Within r²SCAN, the recoil ejection of Br from the surface of clean Cu(111) surface after addition of 9.1 Br/nm² (T = 0 K, cell area A = 0.66 nm², outward recoil ⊥ surface, outermost Br bound to 1 surface Cu) is found to have a r(Br–Cu) of the bond to the substrate prior to the kick of 2.29 Å, a Bader effective charge of the struck bromine atom before momentum transfer of -0.52 e and a mean Bader charge ⟨q_Cu⟩ of its bonding partners before the recoil of 0.53 e.